With B3LYP-D4/C-PCM, we obtain for the aqueous oxidation of the Si-Si bond of SiF-Si across the dimer of a nine-atom cage cut from Si(100) and capped with H (a cluster model of silicon) by peracetic acid (stepwise oxidation mechanism, 3 additional explicit waters, etchant concentration 1 mol/L) (remark: this method missed its lab check) a free energy difference at 25 °C between the two points that fix the ωB97M-V barrier (upper minus lower) of 69.6 kJ mol⁻¹. With ωB97M-V//PBE0-D3(BJ), we obtain for gaseous MoOBr an electronic ground-state spin multiplicity of 4. Calculations on a surface Si atom (bonded to O and 2 Si, and to O of the adsorbate; 1.4 Å below the adsorbate-free surface's top heavy atom) beside reacted MeSO3H (split into CH4O2S (with no bond to the surface) and O (on Si)) on (2×1)-reconstructed Si(100) surface with one Si–OH and one Si–H per dimer, all Si–OH on the same side of the row (surface concentration Γ = 0.85 nm⁻²) with HSE06 ΔSCF on r²SCAN+rVV10 geometries (remark: its lab check passed, but had no case like this; other products may be lower) yield a Si 2p3/2 binding energy (referenced to the vacuum level of the adsorbate-free surface, calibrated to one measured line) of 105.37 eV and a binding energy offset of the silicon 2p3/2 photoemission peak from the substrate's own peak of 1.69 eV. Calculations on an isolated pair of neutral S and Hg atoms (lowest electronic state found, spin-unrestricted) with scalar-relativistic r²SCAN (remark: spin-contaminated, so the true ground state's may differ) yield a net unpaired electron count at an internuclear distance of 0.6 Å of 0.00 and a net unpaired electron count at an internuclear distance of 0.7 Å of 0.00. Calculations on tantalum on the arsenic site (TaAs) in alpha-As$_{2}$Se$_{3}$ (4e Wyckoff site, 3 Se neighbours, mean distance 2.42 Å) with r²SCAN+rVV10 (remark: this charge state isn't settled) yield a d$_{min}$(Ta–Se), q = +2 of 2.36 angstrom, a Ta dopant offset from the lattice site at q = +2 of 0.68 angstrom, a d$_{min}$(Ta–Se), q = +1 of 2.40 angstrom, a Ta dopant offset from the lattice site at q = +1 of 0.60 angstrom, a d$_{min}$(Ta–Se), q = -1 of 2.41 angstrom and a Ta dopant offset from the lattice site at q = -1 of 0.96 angstrom. With r²SCAN on r²SCAN+rVV10 geometries, we obtain for Ti substituting for Hf at the 180° domain wall on (100) in ferroelectric orthorhombic (Pca2_1) HfO$_{2}$ (tetragonal mode in phase across the wall, in-register polar layers, 0 charge state, defect position (0, 0, 0) in nonpolar parent cell units, one defect every 51 Å² of wall, non-crossing wall motion (O within its cation tetrahedron)) (remark: not checked against measurements; the fixed cell favours places midway through a step; depends on the cell's width) an activation energy for the domain wall to step through the defect (easier direction) of 0.320 eV, a domain-wall step barrier through the defect, harder direction of 0.320 eV, an overall migration barrier of the domain wall past the defect in the easier direction of 0.432 eV and an overall DW propagation barrier across the defect site (harder direction) of 0.434 eV. With HSE06, we obtain for the complex formed by the indium vacancy and titanium on the indium site (VIn–TiIn) in bixbyite In$_{2}$O$_{3}$ (charge -1, spin 1/2, on the In site with 6 O at a mean 2.18 Å and the In site with 6 O at a mean 2.19 Å, about C1 symmetry, nucleus: O with 4 In at 2.17 to 2.25 Å, 2.72 Å from the atom with the most spin) (remark: this charge is never the stable one) a N$_{p}$↑ − N$_{p}$↓ in the atom's PAW sphere of 0.044 electrons. With ωB97M-V//ωB97X-D3(BJ), we obtain for the gas-phase dissociation Ru(CO)2(CNMe)⁻ → Ru(CO)(CNMe)⁻ + CO (CNMe: methyl isocyanide) (remark: not checked against measurements) an energy of dissociation at 0 K of 2.00 eV. Calculations on the reaction Al(acac)(CH3)2* → Al(acac)(CH3)* + CH3* on Mo(111) (acac: acetylacetonate) with optB88-vdW//rev-vdW-DF2 (remark: the same calculation in rev-vdW-DF2 missed its lab check) yield a reaction barrier measured from the adsorbed reactant of 0.55 eV and a TS energy vs. gas-phase reactant of -2.40 eV. With optB88-vdW//rev-vdW-DF2, we obtain for the reaction AlH(N(CH3)3)* → Al(N(CH3)3)* + H* on Ni(111) (remark: this method puts whole depositions too far uphill) an energy of reaction with all species adsorbed separately of -0.25 eV. With transition-state theory on r²SCAN+rVV10, we obtain for the etch step (*O)2SiF(OH) + HF(g) → (*O)2SiF2 + H2O(g) (HF replacing OH) on low-quartz SiO$_{2}$ (0001) surface covered with geminal silanols at 9.7 OH groups per nm² (cell area 1.44 nm²) (remark: this method missed its lab check on barriers) a common logarithm of the rate in s⁻¹ per empty site for crossing the barrier from the gas at 1 Torr and 25 °C of -5.4, a common logarithm of the rate in s⁻¹ per empty site for crossing the barrier from the gas at 1 Torr and 250 °C of -2.2, a common logarithm of the rate in s⁻¹ per empty site for crossing the barrier from the gas at 1 Torr and 600 °C of -0.5, a log10 of the rate constant in s⁻¹ for passage from the adsorbed state through the TS at 25 °C of -4.1, a log10 of the rate constant in s⁻¹ for passage from the adsorbed state through the TS at 250 °C of 2.9 and a log10 of the rate constant in s⁻¹ for passage from the adsorbed state through the TS at 600 °C of 6.5. With r²SCAN, we obtain for interstitial Li in Si2ON2 in Cmc21 (remark: this charge state isn't settled) a d$_{min}$(Li–O), q = -1 of 1.78 angstrom and a d$_{min}$(Li–O), q = -3 of 1.82 angstrom. Calculations on atomic I adsorbed on Ni/Si-terminated NiSi(010) (axes b < a < c) with detailed balance with unit sticking on rev-vdW-DF2 (remark: this method missed its lab check on binding energies) yield a log10 of the desorption rate constant in s⁻¹ at 200 °C of -14.5, a log10 of the desorption rate constant in s⁻¹ at 300 °C of -9.6 and a log10 of the desorption rate constant in s⁻¹ at 400 °C of -6.1. With LAK with a full core hole on r²SCAN geometries, we obtain for an O atom (neighbours Zn at 1.93 Å (which has 4 O), Zn at 1.94 Å (4 O), Zn at 2.01 Å (4 O), Ga at 2.02 Å (5 O)) in amorphous mixed oxide of indium, gallium and zinc in the atomic proportions 1:2:1 (defect-free, melt-quenched sample 4, broadened by 1 eV, energy scale aligned to the experimental peak of ZnO) (remark: such values missed their lab check; a learned potential made the glass) an O K-edge absorption threshold (taken at a cross-section of 0.25 Mb) of 532.41 eV, a centre of gravity of the oxygen K-edge X-ray absorption spectrum over 528–548 eV of 538.76 eV, an O K-edge XAS peak position (1st of 3 peaks) of 534.6 eV, an O K-edge photoabsorption peak location (no. 2 of 3) of 536.7 eV and a photon energy at the 3rd of 3 O K-edge absorption maxima of 542.9 eV. Calculations on CH4 adsorbed on Al-terminated θ-CuAl2(001) with detailed balance with unit sticking on rev-vdW-DF2 (remark: this method missed its lab check on binding energies) yield a log10 of the desorption rate constant in s⁻¹ at 200 °C of 11.3, a log10 of the desorption rate constant in s⁻¹ at 300 °C of 11.4 and a log10 of the desorption rate constant in s⁻¹ at 400 °C of 11.4. Calculations on an O atom (bonded to 2 In and 1 Ga; 2.47 Å from the defect) at an O vacancy (charge +2; the missing O was bonded to 4 In; nearest metals In at 2.1 Å, In at 2.4 Å, In at 2.5 Å, In at 2.6 Å and Zn at 3.7 Å) in amorphous mixed oxide of indium, gallium and zinc in the atomic proportions 5:1:3 with r²SCAN (remark: not checked against measurements; a learned potential made the glass; without the cell's charged background, about 0.2 eV higher per unit of positive charge; with the core hole its sign may differ) yield an initial-state oxygen 1s core-electron binding energy minus its mean value in the film without defects of 0.60 eV and an O 1s binding energy shift in the initial-state approximation, relative to the same atom without the defect of 0.72 eV. Calculations on gaseous In(EtCp)Me (name: (ethylcyclopentadienyl)(methyl)indium) with r²SCAN-D4//ωB97X-D3(BJ) (remark: not checked against measurements) yield an IE_v of 6.34 eV, an adiabatic ionisation potential (AIP) of 5.83 eV, a vertical electron affinity of 0.97 eV, an adiabatic electron affinity (rearranged anion) of 1.68 eV and a vertical detachment energy of the rearranged anion of 2.28 eV. With CCSD(T)//ωB97X-D3(BJ), we obtain for the dissociation of an isolated SeOCl molecule into SeCl and O⁻ upon capture of a free electron (remark: not checked against measurements) a thermochemical threshold at 0 K of 2.53 eV. With transition-state theory on optB88-vdW//r²SCAN+rVV10, we obtain for the reaction Mo(cht)(CO)3 → C10H7MoO3* + H* (by C-H scission; Mo(cht)(CO)3 = tricarbonyl(cycloheptatriene)molybdenum) at a full inhibitor layer of acetylacetone (enol) (bound by Hacac → C5H7O2* + ½ H2; 2.7 per nm²) on bare W(110) slab (cell footprint 1.48 nm², gas pressure set to 10 Pa) (remark: not checked against measurements; with estimated vibrations) a log10(k/s⁻¹) from the adsorbed state at 250 °C of -17.1. With B2GP-PLYP-D3(BJ)//ωB97X-D3(BJ), we obtain for the gas-phase dissociative ionization e⁻ + TiCl(NMe2)2 → Ti(NMe2)2 + Cl⁺ + 2 e⁻ (remark: not checked against measurements) a thermochemical threshold at 0 K of 18.06 eV. Calculations on an O atom (bonded to 1 In, 1 Ga and 2 Zn at 1.87 to 2.24 Å) in low-density non-crystalline InGaZnO$_{4}$ (mass density 5.24 g/cm³) (pristine, quenched model 8) with r²SCAN (remark: such values missed their lab check; a learned potential made the glass) yield a C_Q(¹⁷O) of -2.53 MHz and an EFG tensor asymmetry of 0.23. Calculations on a 5-layer stack of WS2 in AbA BaB CbC BcB CbC stacking (sites labeled bottom to top, uppercase for anions and lowercase for cations) with r²SCAN+rVV10 yield an interlayer spacing between layers 1 and 2 from the bottom (nearest atomic planes) of 3.133 angstrom, an interlayer spacing between layers 2 and 3 from the bottom (nearest atomic planes) of 3.117 angstrom, an interlayer spacing between layers 3 and 4 from the bottom (nearest atomic planes) of 3.125 angstrom and an interlayer spacing between layers 4 and 5 from the bottom (nearest atomic planes) of 3.134 angstrom. Calculations on an O atom (bonded to 1 In, 1 Ga and 2 Zn; 3.47 Å from the defect) at an O vacancy holding one H (charge -1; as H on metal; the missing O was bonded to 4 Zn; nearest metals Zn at 1.5 Å, Zn at 1.7 Å, In at 2.1 Å, Zn at 2.7 Å and Zn at 3.3 Å) in amorphous mixed oxide of indium, gallium and zinc in the atomic proportions 1:1:4 with r²SCAN (remark: such values missed their lab check; a learned potential made the glass; it may ionize in a larger cell; metals trap two of the electrons, and in HSE06 such forms are almost never as stable as charge +1) yield a C_Q(¹⁷O) of 2.48 MHz and an EFG tensor asymmetry of 0.27. Calculations on the Si-terminated fluorite CoSi2(111) / B20 CoSi(001) junction (stack order bottom → top, 5:3 coincidence-lattice match, strained by at most 2.5%, twist angle 7° between consecutive crystals' close-packed rows) with r²SCAN (remark: an idealized interface) yield an interlayer spacing (between the lower CoSi2 and the upper CoSi) of 2.09 Å, a shortest Si-Si distance (between the lower CoSi2 and the upper CoSi) of 2.42 Å, a minimum interatomic distance d$_{min}$(Si–Co) from the lower CoSi$_{2}$ slab to the upper CoSi slab of 2.15 angstrom, a minimum interatomic distance d$_{min}$(Co–Si) from the lower CoSi$_{2}$ slab to the upper CoSi slab of 2.35 angstrom and a shortest Co-Co distance (between the lower CoSi2 and the upper CoSi) of 2.56 Å.